SrNbWO6 (Pmn21) by r2SCAN meta-GGA => density ρ 6.44 g/cm³, formation energy with respect to competing phases 38 meV per atom, E_coh 6.53 eV per atom, density of states at the Fermi level 0.15 per eV per atom
Cu2Pd2Mn4N (#139) by r2SCAN meta-GGA => maximum local moment m_max 3.51 μB, J_s 0.06 T, spin polarization ratio at the Fermi energy (absolute value) 4 %, E(lowest non-FM order) − E(FM) -118 meV per magnetic atom
WIn2CuO4 (#146) by r2SCAN meta-GGA => net spin moment 0.0 μB per atom
Ta2Zr3N4 (#194) by DFT (PBEsol) => formation energy -1.6 eV per atom